Simulation summary

- Ir2PdSi2 [P4/mbm]: DFT (PBEsol) c33 513.6 GPa, c44 62.04 GPa, Poisson's ratio (Hill) 0.361, polycrystalline longitudinal sound velocity 5.227 km/s, transverse acoustic velocity v_T in polycrystalline form 2.437 km/s, θ_D from the mean sound velocity 342.6 K
- RuSn2 [I4/mcm]: DFT (r2SCAN) c33 218.6 GPa, c44 65.53 GPa, Poisson's ratio (Hill) 0.279, polycrystalline longitudinal sound velocity 4.850 km/s, transverse acoustic velocity v_T in polycrystalline form 2.684 km/s, θ_D from the mean sound velocity 330.3 K
- Ti2Ru3Ga [P-3m1]: DFT (PBEsol) c33 367.1 GPa, c44 103.5 GPa, Poisson's ratio (Hill) 0.312, polycrystalline longitudinal sound velocity 6.272 km/s, transverse acoustic velocity v_T in polycrystalline form 3.278 km/s, θ_D from the mean sound velocity 454.8 K
- K2AuBr4 [P4/mmm]: DFT (PBEsol) c33 20.33 GPa, c44 5.95 GPa, Poisson's ratio (Hill) 0.277, polycrystalline longitudinal sound velocity 2.261 km/s, transverse acoustic velocity v_T in polycrystalline form 1.256 km/s, θ_D from the mean sound velocity 129.6 K
- CaRh2Al2 [P4/mbm]: DFT (PBEsol) c33 255.9 GPa, c44 43.05 GPa, Poisson's ratio (Hill) 0.318, polycrystalline longitudinal sound velocity 5.777 km/s, transverse acoustic velocity v_T in polycrystalline form 2.987 km/s, θ_D from the mean sound velocity 395.7 K
- Hf2CoN2 [I4/mmm]: DFT (r2SCAN) c33 532.4 GPa, c44 125.8 GPa, Poisson's ratio (Hill) 0.244, polycrystalline longitudinal sound velocity 6.177 km/s, transverse acoustic velocity v_T in polycrystalline form 3.594 km/s, θ_D from the mean sound velocity 524.9 K
- Hf2GaC [P63/mmc]: DFT (PBEsol) c33 263.8 GPa, c44 104.1 GPa, Poisson's ratio (Hill) 0.208, polycrystalline longitudinal sound velocity 5.068 km/s, transverse acoustic velocity v_T in polycrystalline form 3.078 km/s, θ_D from the mean sound velocity 402.6 K
- MgCdSe2 [I-42d]: DFT (PBEsol) c33 61.81 GPa, c44 21.93 GPa, Poisson's ratio (Hill) 0.362, polycrystalline longitudinal sound velocity 3.923 km/s, transverse acoustic velocity v_T in polycrystalline form 1.826 km/s, θ_D from the mean sound velocity 203.8 K
- Cs2PbCl6 [P-3m1]: DFT (PBEsol) c33 16.15 GPa, c44 2.19 GPa, Poisson's ratio (Hill) 0.311
- Ru2PtCuAl2 [P4/mmm]: DFT (PBEsol) c33 321.5 GPa, c44 122.2 GPa, Poisson's ratio (Hill) 0.338
- Ti2PBi [P63/mmc]: DFT (PBEsol) c33 175.5 GPa, c44 105.1 GPa, Poisson's ratio (Hill) 0.261, polycrystalline longitudinal sound velocity 5.129 km/s, transverse acoustic velocity v_T in polycrystalline form 2.917 km/s, θ_D from the mean sound velocity 366.6 K
- Ba2MgS2I2 [I4/mmm]: N12 c33 42.07 GPa, c44 15.01 GPa, Poisson's ratio (Hill) 0.248, polycrystalline longitudinal sound velocity 3.500 km/s, transverse acoustic velocity v_T in polycrystalline form 2.026 km/s, θ_D from the mean sound velocity 212.9 K
- HfTiSnS6 [R3]: rVV10 c33 37.94 GPa, c44 8.88 GPa, Poisson's ratio (Hill) 0.271
- Ta2Nb2CN3 [P-3m1]: SOGGA c33 514.1 GPa, c44 181.5 GPa, Poisson's ratio (Hill) 0.297
- Sc2GaSn3 [I41/amd]: DFT (PBEsol) c33 128.6 GPa, c44 45.59 GPa, Poisson's ratio (Hill) 0.234, polycrystalline longitudinal sound velocity 4.548 km/s, transverse acoustic velocity v_T in polycrystalline form 2.682 km/s, θ_D from the mean sound velocity 318.4 K
- Mg3Y3PtSi2 [P-62m]: DFT (PBEsol) c33 130.5 GPa, c44 75.70 GPa, Poisson's ratio (Hill) 0.227, polycrystalline longitudinal sound velocity 5.444 km/s, transverse acoustic velocity v_T in polycrystalline form 3.233 km/s, θ_D from the mean sound velocity 387.6 K
- Ti4CuZn [P4/mmm]: DFT (PBEsol) c33 148.9 GPa, c44 99.50 GPa, Poisson's ratio (Hill) 0.336, polycrystalline longitudinal sound velocity 5.746 km/s, transverse acoustic velocity v_T in polycrystalline form 2.854 km/s, θ_D from the mean sound velocity 384.6 K
- Pd7Ag2 [P-31m]: DFT (PBEsol) c33 290.0 GPa, c44 47.06 GPa, Poisson's ratio (Hill) 0.362, polycrystalline longitudinal sound velocity 4.658 km/s, transverse acoustic velocity v_T in polycrystalline form 2.168 km/s, θ_D from the mean sound velocity 295.0 K
- Ta2NbMoSe8 [P-6m2]: rVV10 c33 54.66 GPa, c44 7.31 GPa, Poisson's ratio (Hill) 0.294
- Sc5Zn4Al [P4/mmm]: DFT (PBEsol) c33 110.4 GPa, c44 77.97 GPa, Poisson's ratio (Hill) 0.258, polycrystalline longitudinal sound velocity 5.609 km/s, transverse acoustic velocity v_T in polycrystalline form 3.205 km/s, θ_D from the mean sound velocity 403.5 K
- LaScAl2 [P4/mmm]: hybrid DFT (HSE06) c33 111.1 GPa, c44 65.46 GPa, Poisson's ratio (Hill) 0.242
- TiZnIn2 [P4/mmm]: HSE12s c33 166.4 GPa, c44 47.53 GPa, Poisson's ratio (Hill) 0.263
- Ge5Si [P31m]: GFN1-xTB (tight binding) c33 133.5 GPa, c44 27.53 GPa, Poisson's ratio (Hill) 0.295, empirical Vickers hardness estimate 5.054 GPa
- SrCa2Zn2Ga2 [R-3m]: DFT (PBEsol) c33 33.21 GPa, c44 27.69 GPa, Poisson's ratio (Hill) 0.199, polycrystalline longitudinal sound velocity 4.082 km/s, transverse acoustic velocity v_T in polycrystalline form 2.502 km/s, θ_D from the mean sound velocity 281.9 K